Simulation summary

Task: estimate the PBEsol on HSE06 geometries result for Tc on Al's site in wurtzite AlN (P63mc) (charge -2, spin 2, about Cs symmetry, nucleus: Al with 4 N at 1.81 to 1.92 Å, 3.27 Å from the atom with the most spin, mean of 2 alike) (remark: the isotropic part lacks core polarization).
Answer: isotropic ²⁷Al HFCC 4.39 MHz and ²⁷Al dipolar hyperfine coupling b (A_∥ = a_iso + 2b) -0.43 MHz